Q: What does hybrid DFT (HSE06) give for Zn substituting for Pt in A15 Nb3Pt in Pm-3n (1 in 8)?
A: The average DOS within approximately ±0.4 eV of the Fermi level is 0.735 states/eV per atom.

Q: What does HSE06+D3(BJ) give for an antimony substitutional on tantalum in TaWS3Se in Cm, No. 8 (Sb doping level: 25%)?
A: The average DOS within approximately ±0.4 eV of the Fermi level is 0.120 states/eV per atom.